compound & system & functional & remark & result \\
\hline
near-interfacial V_O defect containing 2 added H atoms, a-La2O3 on a-SiO2 & at a depth of 1.6 Å in amorphous SiO2 from interface 1 & HISS & one site in one model; a metastable level in HSE06; the passivant doesn't stay bonded at the defect; the defect moves or rebonds away from this site; an unsure charge correction; its depth differs with its charge; the same calculation in HSE06 missed its lab check & Fermi level above the amorphous La2O3 VBM at which charge states +4 and +2 have equal formation energy 3.78 eV \\
interstitial H near the interface of amorphous La2O3 on amorphous HfO2 & 0.1 Å into the amorphous La2O3 from interface 1, bonded to 1 O at charge +1, bonded to 1 Hf + 2 La at charge -1 & r2SCAN & one site in one model; a metastable level in HSE06; the H stays a proton, with its electrons on the stack's own atoms; the same calculation in HSE06 missed its lab check & Fermi level above the amorphous La2O3 VBM at which charge states +1 and 0 have equal formation energy 3.49 eV; Fermi level above the amorphous La2O3 VBM at which charge states 0 and -1 have equal formation energy 1.37 eV \\